First-principles data

Calculations on VMoPt$_{2}$ (Cmmm) with DFT (r2SCAN) yield an E$_{form}$ of -0.5 eV/atom. With DFT (r2SCAN), we obtain for HfTa5W6 (Immm) an E$_{form}$ of 0.0 eV/atom. With r²SCAN+U, we obtain for Ce$_{2}$AcUO$_{8}$ (Pmmm) an E$_{form}$ of -3.7 eV/atom. With r²SCAN+rVV10, we obtain for C$_{12}$H$_{13}$ClN$_{2}$O$_{4}$ (P2$_{1}$) an E$_{form}$ of -0.4 eV/atom. With DFT (r2SCAN), we obtain for MgPd12In3 (P4/mmm) an E$_{form}$ of -0.5 eV/atom. Calculations on La$_{2}$PtAs$_{2}$ (P6$_{3}$/mmc) with r²SCAN+rVV10 yield an E$_{form}$ of -1.6 eV/atom. With DFT (r2SCAN), we obtain for Hf4SiC2S (P-6m2) an E$_{form}$ of -1.2 eV/atom. With r²SCAN+rVV10, we obtain for Hf$_{4}$BTe$_{5}$ (C2/m) an E$_{form}$ of -0.9 eV/atom. With r²SCAN+rVV10, we obtain for CoTa$_{2}$Se$_{5}$ (Cmcm) an E$_{form}$ of -0.8 eV/atom. Calculations on YBi3Ru4O14 (R-3m) with DFT (r2SCAN) yield an E$_{form}$ of -1.5 eV/atom. Calculations on Ta$_{2}$NbRh (Ama2) with DFT (r2SCAN) yield an E$_{form}$ of -0.3 eV/atom. With DFT (r2SCAN), we obtain for Sr$_{2}$Pd$_{3}$Ga$_{4}$Ge (P$\bar{4}$m2) an E$_{form}$ of -0.7 eV/atom. Calculations on Rb$_{2}$BaNp$_{2}$O$_{7}$ (I4/mmm) with DFT (r2SCAN) yield an E$_{form}$ of -3.0 eV/atom. Calculations on Pd$_{4}$BiSb$_{12}$ (Im$\bar{3}$) with r²SCAN+rVV10 yield an E$_{form}$ of -0.2 eV/atom. Calculations on Mg3Al2 (Cmmm) with DFT (r2SCAN) yield an E$_{form}$ of 0.0 eV/atom. With r²SCAN+rVV10, we obtain for C$_{12}$H$_{14}$F$_{3}$NO$_{4}$SSn (P$\bar{1}$) an E$_{form}$ of -0.5 eV/atom.